Simulation summary

At the DFT-PBEsol level, a neutral As vacancy in As3 Ba4 (space group I-43d, cubic) (28-atom supercell) shows a density of states within about 0.4 eV of the Fermi level of 0.289 states/eV per atom.